Computed values

Task: estimate the DD-PBE0 on HSE06 geometries result for a Zr atom occupying a Hf lattice site next to a F atom occupying an O lattice site (ZrHf–FO) in ferroelectric orthorhombic HfO₂ (charge 0, spin 1/2, on the O site with 3 Hf at a mean 2.10 Å, about C1 symmetry, nucleus: Hf with 7 O at 2.05 to 2.20 Å, 3.35 Å from the atom with the most spin) (remark: hardly checked against measurements for such a metal; the electron may be partly the host's own; the isotropic part lacks core polarization).
Answer: isotropic ¹⁷⁷Hf hyperfine coupling a -5.47 MHz and axial ¹⁷⁷Hf hyperfine coupling b (A∥ = a + 2b) 0.97 MHz